DD-PBE0 on HSE06 geometries predicts that Fe on Ga's site next to Zn on Ga's site in wurtzite GaN (space group P63mc) (charge -1, spin 5/2, about Cs symmetry, nucleus: Ga with 4 N at 1.94 to 1.95 Å, 3.19 Å from the atom with the most spin) (remark: the isotropic part lacks core polarization) has an isotropic ⁶⁹Ga hyperfine coupling a of 6.76 MHz and an axial ⁶⁹Ga hyperfine coupling b (A∥ = a + 2b) of 0.93 MHz.
PBEsol on HSE06 geometries predicts that a Ca–Ti defect pair (Ca$_\text{Ga}$–Ti$_\text{Ga}$) in monoclinic gallium oxide (charge +1, spin 1/2, on the Ga site with 6 O at a mean 2.00 Å and the Ga site with 6 O at a mean 2.00 Å, about C1 symmetry, nucleus: Ga with 6 O at 1.94 to 2.08 Å, 4.39 Å from the atom with the most spin) (remark: the isotropic part lacks core polarization) has an isotropic ⁶⁹Ga hyperfine coupling a of -11.7 MHz and an axial ⁶⁹Ga hyperfine coupling b (A∥ = a + 2b) of 0.73 MHz.